Calculated properties

- Pb$_{2}$HfTiO$_{6}$ [P4mm], biaxially strained by -1.6% in the (110) plane: DFT-PBEsol perpendicular strain ε$_{⊥}$ along the (110) normal 1.133 %
- strontium lanthanum gallate [I4mm], biaxially strained by +1.5% in the (110) plane: DFT-PBEsol perpendicular strain ε$_{⊥}$ along the (110) normal -1.197 %
- Ba2TiTaO6 [P4/mmm], -3% biaxial strain in the (110) plane: DFT-PBEsol perpendicular strain ε$_{⊥}$ along the (110) normal 2.110 %
- tetragonal barium titanium oxide [P4mm], biaxially strained by +2.4% in the (110) plane: DFT-PBE perpendicular strain ε$_{⊥}$ along the (110) normal -1.095 %
- La$_{3}$In$_{4}$Ge [I4/mcm], biaxially strained by +1.5% in the (110) plane: DFT-PBEsol perpendicular strain ε$_{⊥}$ along the (110) normal -1.975 %
- ZrWTe$_{8}$ [P422], biaxially strained by -2% in the (110) plane: DFT-PBEsol perpendicular strain ε$_{⊥}$ along the (110) normal 1.090 %
- FeCo$_{2}$Pd [P4mm], biaxially strained by +1.2% in the (110) plane: DFT-PBE perpendicular strain ε$_{⊥}$ along the (110) normal -1.516 %
- Rb$_{3}$Ca$_{2}$Cl$_{7}$ [I4/mmm], biaxially strained by -1% in the (110) plane: DFT-PBEsol perpendicular strain ε$_{⊥}$ along the (110) normal 0.899 %